DFT results

According to mBEEF, a neutral vacant In site (Va_{In}) in Cu2InAlO4 (Pmma, #51) (32-atom cell, from the pure elements) (remark: doubtful: it includes the strain energy of another functional's geometry) has an E_form of 5.3 eV.

According to vdW-DF-cx, a neutral vacant Se site (Va_{Se}) (site 2 of 5) in Ta2Sn3Se10 (P-1, #2) (30-atom cell) (remark: doubtful: the average over energy may be far from the value at the Fermi level itself, and can even change the other way) has a near-Fermi-level density of states (DOS, window half-width ≈ 0.4 eV) of 0.234 states/eV per atom.

According to HLE16, a (001) film of CaSn2Te3 (about 13 Å thick ({110} on the underlying cubic axes), with Se for the outermost Te) has an IP of 6.1 eV.

According to PBEsol0, Cl on the Se site (Cl_{Se}) (site 1 of 3) in K2GeSe3 (P-1, #2) (1 in 18) has a computed largest eigenvalue gap in the neighborhood of the Fermi level of 1.834 eV, a computed energy of the lowest unoccupied state relative to the highest occupied state of 1.834 eV, a total spin magnetic moment of the cell of 1 μB and a maximum atom-resolved spin moment of 0.206 μB.

At the PET-OMat-S+D3(BJ) (machine-learned potential) level, InSe3 (P1, #1) shows a K_0 of 21 GPa.

According to AM05, neutral Cu in an interstitial position (Cu_{i}) in Ca3RuO6 (R-3, #148) (40-atom cell) has a total spin magnetic moment of the cell of 9 μB and a maximum atom-resolved spin moment of 1.550 μB.

According to vdW-DF-C09, a neutral vacant Ca site (Va_{Ca}) (13-fold site) in Ca2Pd3Sn2 (R3m, #160) (28-atom cell) (remark: doubtful: the cell, or its vacuum, may be too small for this result) has a near-Fermi-level density of states (DOS, window half-width ≈ 0.4 eV) of 0.549 states/eV per atom.

At the HSE06 level, O on the F site (O_{F}) (5-fold site) in FrRbMnF5 (Pmmm, #47) (1 in 20) shows a computed largest eigenvalue gap in the neighborhood of the Fermi level of 3.293 eV, a computed energy of the lowest unoccupied state relative to the highest occupied state of 3.293 eV, a total spin magnetic moment of the cell of 1 μB and a maximum atom-resolved spin moment of 3.466 μB.

At the PBEsol+DMFT level, a neutral V vacancy (site 3 of 3) in a sheet of WV3Se8 (36-atom cell) shows a largest local d moment surviving at long times in the paramagnet of 0.688 μB and a largest unscreened (instantaneous) d-shell local moment of 1.908 μB.

According to r2SCAN+SOC, the (100) surface of MoIrAl (Imma) (13.7 Å film) has a near-Fermi-level density of states (DOS, window half-width ≈ 0.2 eV) of 0.627 states/eV per atom.

According to vdW-DF, Ca2YAgSe4 (P2/m) has an electron band mass of 0.50 mₑ.

According to r²SCAN, a (110)-oriented L21 ScCu2Al surface (6.5 Å film) has a surface energy per unit area of 1.6 J/m2.

At the PBEsol level, P on the In site (P_{In}) in AgInSe2 (R-3m, #166) (1 in 7) (remark: doubtful: this method may have relaxed the cell to another structure than the given one) shows a substitution energy of 1.3 eV.

At the r²SCAN level, CsMg2Cd2As3 (Pmmm, #47) shows a computed largest eigenvalue gap in the neighborhood of the Fermi level of 1.081 eV and a computed energy of the lowest unoccupied state relative to the highest occupied state of 1.081 eV.

At the PBEsol level, Ag4ZnIn2 (C2/m, #12) shows a near-Fermi-level density of states (DOS, window half-width ≈ 0.2 eV) of 0.292 states/eV per atom, a Voigt–Reuss–Hill shear modulus of 27.66 GPa, a Hill-averaged Young's modulus of 75.03 GPa, a Poisson's ratio (Hill) of 0.356, a longitudinal wave velocity of the polycrystalline aggregate of 3.663 km/s and a polycrystalline transverse sound velocity of 1.730 km/s.

According to optB86b-vdW, the (100) surface of SrCaSi4 (I-4m2) (10.8 Å film) has a vacuum work function of 3.5 eV.

At the r²SCAN level, a (001)-oriented MgRhZn surface (I4/mmm, #139) (13.6 Å film) shows a vacuum work function of 3.8 eV.

At the optPBE-vdW level, Fe5Ni3B4 (Amm2, #38) shows a near-Fermi-level density of states (DOS, window half-width ≈ 0.4 eV) of 0.778 states/eV per atom, a spin polarization near the Fermi level of -14.50 % and a maximum atom-resolved spin moment of 1.822 μB.

At the rMS-RPBEl level, a (110)-oriented Sc2FeAg surface (P4/mmm, #123) (6.6 Å film) (remark: doubtful) shows a near-Fermi-level density of states (DOS, window half-width ≈ 0.2 eV) of 0.967 states/eV per atom.

At the GAM level, Mn substituting for Si in NiSi2 (Fm-3m) (1 in 16) shows a near-Fermi-level density of states (DOS, window half-width ≈ 0.4 eV) of 0.251 states/eV per atom, a spin polarization near the Fermi level of -2.83 %, a total spin magnetic moment of the cell of 4.185 μB and a maximum atom-resolved spin moment of 3.665 μB.

According to SevenNet-l3i5 (machine-learned potential), MgTi4N5 (Immm) has a Voigt–Reuss–Hill shear modulus of 153.1 GPa, a Hill-averaged Young's modulus of 386.8 GPa, a Poisson's ratio (Hill) of 0.263, a longitudinal wave velocity of the polycrystalline aggregate of 9.849 km/s, a polycrystalline transverse sound velocity of 5.585 km/s and a Θ_D (elastic) of 867.8 K.

At the rVV10 level, Sb on the Cu site (Sb_{Cu}) in orthorhombic CuGeO3 (Pmma, #51) (1 in 8) (remark: not the ground state) shows a total spin magnetic moment of the cell of 6 μB and a maximum atom-resolved spin moment of 0.613 μB.

At the rMS-RPBEl level, Ti10B5CSi4 (Pm, #6) shows a computed energy gap of 0.0 eV.

According to r2SCAN+D3(BJ), an atomically thin sheet of NaTaOCl4 (C2/m, #12) (2 layers) (remark: doubtful: the cells may differ in a second way, such as a distortion that only some of them made, so their differences needn't come from the stated change) has an IP of 8.3 eV.

According to HSE06, a (010)-oriented LiFeAl2O6 surface (C2/m, #12) (12.6 Å film) (remark: not the ground state) has a computed energy gap of 2.7 eV.

At the PET-OMAD-S (machine-learned potential) level, a neutral Hf vacancy in Ba3YHf2O9 (P-3m1) (30-atom cell, from the pure elements) shows an E_form of 18.1 eV.

According to MACE-MPA-0 (machine-learned potential), neutral B in an interstitial position (B_{i}) in CrMnRh6 (P-6m2, #187) (24-atom cell, from the pure elements) has an E_form of 0.7 eV.

According to vdW-DF2, V3Ni (Pm-3n, #223) has a near-Fermi-level density of states (DOS, window half-width ≈ 0.4 eV) of 1.372 states/eV per atom.

At the v2-sregTM level, a neutral C-on-N antisite (site 3 of 3) in HfTi5C3N3 (P4mm) (48-atom cell) shows a near-Fermi-level density of states (DOS, window half-width ≈ 0.4 eV) of 0.298 states/eV per atom.

At the revTPSS level, a (100)-oriented IrAsTe surface (Pmn2_1, #31) (17.7 Å film) shows a computed energy gap of 0.0 eV.

According to optB88-vdW, neutral interstitial Si (Si_{i}) in Zn2Si3O8 (C2/m, #12) (26-atom cell) has a computed largest eigenvalue gap in the neighborhood of the Fermi level of 1.443 eV and a computed energy of the lowest unoccupied state relative to the highest occupied state of 0.838 eV.

At the r²SCAN level, a neutral vacant Fe site (Va_{Fe}) in MnFeHfSi2 (I-4m2, #119) (25-atom cell) shows a mean outward displacement of first-shell atoms from the defect site of -0.115 angstrom and a maximum displacement of a host atom from its unrelaxed position of 0.119 angstrom.